DFT results

Within r2SCAN, Cd2Hg2MgZnTe6 [C2] is found to have a crystallographic density Dx of 6.048 g/cm³, a ⟨dNN⟩ of 2.761 angstrom, a unit-cell edge length a of 6.482 angstrom, a lattice parameter b of 19.35 angstrom, a cell parameter along the c axis of 6.485 angstrom and a conventional unit-cell parameter β of 90.03 deg.